Simulation summary

Calculations on Zn substituting for Rh at the Σ3 (112)[1-10] symmetric tilt grain boundary in CsCl-type RhAl (one solute atom per 0.87 nm²) with RPBE (remark: not checked against measurements) yield a min E_seg vs. substitutional solute in bulk RhAl (E_seg < 0: segregation favored) of -1.00 eV.